First-principles data

| crystal | space group | theory | V/N [Å³/atom] |
|---|---|---|---|
| Sr4PoS3 | Pm-3m | PBEsol | 29.9 |